Computed values

Crystal & Space group & System & Functional & Result \\
\hline
PtPdCuSn & I$\bar{4}$m2 & Ga substituting for Pt (GaPt), substitution level 1/8 & r²SCAN & unit-cell parameter a 4.031 Å; c lattice constant 7.636 Å; average bond length at the dopant site (12 nearest neighbors) 2.781 Å; lattice volume change on a per-atom basis 0.597 % \\
Rb$_{2}$CaCl$_{2}$I$_{2}$ & I4/mmm & (1 0 0) surface plane, t$_{film}$ = 10.6 Å & r²SCAN & ionisation energy 5.79 eV \\
ZrTiPd2Si4 & Pm & Ge substituting for Si (site 4 of 4), 25% Ge & GGA-PBEsol & N(E) within ~0.4 eV of E$_{F}$ 0.444 states/eV per atom \\
InGa3BP5 & R3m & - & GGA-PBEsol & heat of formation -0.18 eV per atom \\